First-principles data

Q: What does r2SCAN give for ThCu4Si3 [P4/mmm]?
A: The plasma frequency is 5.04 eV, the rms Fermi velocity is 7.74 ×10⁵ m/s, the resistivity times mean free path is 15.5 ×10⁻¹⁶ Ω m², the lowest plasma frequency is 3.66 eV, the highest plasma frequency is 5.61 eV and the resistivity times mean free path along best axis is 12.8 ×10⁻¹⁶ Ω m².

Q: What does r2SCAN give for Ca4AuBi [P2_1/m]?
A: The plasma frequency is 1.76 eV, the rms Fermi velocity is 3.27 ×10⁵ m/s, the resistivity times mean free path is 55.2 ×10⁻¹⁶ Ω m², the lowest plasma frequency is 1.42 eV, the highest plasma frequency is 2.13 eV and the resistivity times mean free path along best axis is 41.0 ×10⁻¹⁶ Ω m².

Task: estimate the r2SCAN result for Ca3Ac2Sb3O14 [C2/m].
Answer: plasma frequency 1.04 eV, rms Fermi velocity 1.59 ×10⁵ m/s, resistivity times mean free path 77.5 ×10⁻¹⁶ Ω m², lowest plasma frequency 0.32 eV, highest plasma frequency 1.68 eV and resistivity times mean free path along best axis 32.2 ×10⁻¹⁶ Ω m²

Task: estimate the r2SCAN result for Hf2VSi2 [P4/mbm].
Answer: plasma frequency 1.89 eV, rms Fermi velocity 2.29 ×10⁵ m/s, resistivity times mean free path 35.6 ×10⁻¹⁶ Ω m², lowest plasma frequency 1.84 eV, highest plasma frequency 1.91 eV and resistivity times mean free path along best axis 34.2 ×10⁻¹⁶ Ω m²

Q: What does r2SCAN give for Na4MnPu3S8 [R-3m]?
A: The plasma frequency is 0.32 eV, the rms Fermi velocity is 0.41 ×10⁵ m/s, the resistivity times mean free path is 274 ×10⁻¹⁶ Ω m², the lowest plasma frequency is 0.04 eV, the highest plasma frequency is 0.40 eV and the resistivity times mean free path along best axis is 189 ×10⁻¹⁶ Ω m².

Q: What does r2SCAN give for RhIr [P4/mmm]?
A: The plasma frequency is 9.92 eV, the rms Fermi velocity is 7.10 ×10⁵ m/s, the resistivity times mean free path is 3.70 ×10⁻¹⁶ Ω m², the lowest plasma frequency is 9.67 eV, the highest plasma frequency is 10.04 eV and the resistivity times mean free path along best axis is 3.60 ×10⁻¹⁶ Ω m².

Task: estimate the r2SCAN result for ZrNiZn2 [F-43m].
Answer: plasma frequency 3.00 eV, rms Fermi velocity 3.63 ×10⁵ m/s and resistivity times mean free path 21.4 ×10⁻¹⁶ Ω m²

Q: What does r2SCAN give for Na2SrLaF8 [I-4m2]?
A: The plasma frequency is 1.12 eV, the rms Fermi velocity is 0.99 ×10⁵ m/s, the resistivity times mean free path is 42.0 ×10⁻¹⁶ Ω m², the lowest plasma frequency is 0.41 eV, the highest plasma frequency is 1.34 eV and the resistivity times mean free path along best axis is 29.9 ×10⁻¹⁶ Ω m².

Task: estimate the r2SCAN result for HfTiFe2 [Fm-3m].
Answer: plasma frequency 2.72 eV, rms Fermi velocity 5.01 ×10⁵ m/s and resistivity times mean free path 35.0 ×10⁻¹⁶ Ω m²

Q: What does r2SCAN give for CoRuP [Pnma]?
A: The plasma frequency is 2.85 eV, the rms Fermi velocity is 2.65 ×10⁵ m/s, the resistivity times mean free path is 19.9 ×10⁻¹⁶ Ω m², the lowest plasma frequency is 2.56 eV, the highest plasma frequency is 3.17 eV and the resistivity times mean free path along best axis is 17.2 ×10⁻¹⁶ Ω m².

Task: estimate the r2SCAN+rVV10 result for RbCoCrTe3 [P2_1/m].
Answer: plasma frequency 1.69 eV, rms Fermi velocity 3.48 ×10⁵ m/s, resistivity times mean free path 68.4 ×10⁻¹⁶ Ω m², lowest plasma frequency 0.19 eV, highest plasma frequency 2.35 eV and resistivity times mean free path along best axis 33.0 ×10⁻¹⁶ Ω m²

Task: estimate the r2SCAN+rVV10 result for SrP15 [P-1].
Answer: plasma frequency 1.19 eV, rms Fermi velocity 1.86 ×10⁵ m/s, resistivity times mean free path 73.3 ×10⁻¹⁶ Ω m², lowest plasma frequency 0.97 eV, highest plasma frequency 1.44 eV and resistivity times mean free path along best axis 57.4 ×10⁻¹⁶ Ω m²